Formula & System & Theory & Remark & Core-level As 3d5/2 binding-energy shift (relative to the substrate's own line) [eV] \\
\hline
bare In0.5Ga0.5As(110) & surface As atom (bonded to 2 Ga and In, and to O of the adsorbate; 0.6 Å below the adsorbate-free surface's top heavy atom) beside intact adsorbed O3, coverage 0.69 per nm² & HSE06 ΔSCF on r²SCAN+rVV10 geometries & its lab check passed, but had no case like this; the alloy is an ordered stand-in; at best metastable, as a reacted form is lower & 1.28 \\